## BiSr2SbO6 (space group R-3, no. 148)
DFT-HSE06 results
electron effective mass m*: 0.44 mₑ